First-principles data

r²SCAN run on Li2AuSn2 (001) (I41/amd, tetragonal), 14.7 Å slab finished: E_vac − E_F = 3.89 eV
HSE run on SrAg5In (I-4m2), (100) surface, 3.6 Å film finished: E_vac − E_F = 4.22 eV
r²SCAN run on RhCu3 (100) (I4/mmm, tetragonal), 7.3 Å slab finished: E_vac − E_F = 4.72 eV
r²SCAN run on Au5Cu4Ge (110) (P4/mmm, tetragonal), 4.4 Å slab finished: E_vac − E_F = 4.92 eV
GGA-PBEsol run on PtAg3Zn4 (110) (P4/mmm, tetragonal), 10.2 Å slab finished: E_vac − E_F = 4.68 eV
BEEF-vdW run on IrNi4Zn5 (110) (P4/mmm, tetragonal), 6.2 Å slab finished: E_vac − E_F = 4.99 eV
r2SCAN+rVV10 run on HfTaS3Se, 2D form (remark: doubtful) finished: E_vac − E_F = 5.17 eV
vdW-DF2 run on Ta2SnSe4 (100) (Imm2, orthorhombic), 5.1 Å slab finished: E_vac − E_F = 4.75 eV
GAM run on Rh3Co7 (010) (Amm2, orthorhombic), 12.8 Å slab finished: E_vac − E_F = 4.09 eV
rev-vdW-DF2 run on Ti2Nb2CN3 (P4mm), (110) surface, 10.8 Å film finished: E_vac − E_F = 3.60 eV
r²SCAN run on ScTaGa (001) (P4/nmm, tetragonal), 14.9 Å slab finished: E_vac − E_F = 3.59 eV
HSE run on TiSnPt2Se8, Al substituting for Pt (site 1 of 2) in a sheet, 1 in 6 finished: E_vac − E_F = 6.09 eV
LDA run on Y3Ni (110) (Pnma, orthorhombic), 8.3 Å slab finished: E_vac − E_F = 2.47 eV
r2SCAN+SOC run on SrCu4Sn2 (101) (I4/mcm, tetragonal), 14.0 Å slab finished: E_vac − E_F = 3.83 eV
LDA run on CuP4, film with its surfaces parallel to the (010) planes, ca. 7 Å thick, outermost phosphorus exchanged for antimony finished: E_vac − E_F = 4.44 eV
HSE12s run on Y4HfN5 (I4/m), (110) surface, 16.0 Å film finished: E_vac − E_F = 1.99 eV